| crystal | symmetry | theory | remark | formation energy referenced to the Cmmm phases of Rb4Br3I and Cs4Br3I [meV atom⁻¹] |
|---|---|---|---|---|
| Cs2Rb2Br3I | Cmmm | WC | doubtful: it includes the strain energy of another functional's geometry | 5.020 |
| Cs3RbBr3I | Amm2 | r2SCAN+D3(BJ)-ATM | doubtful: it includes the strain energy of another functional's geometry | 2.295 |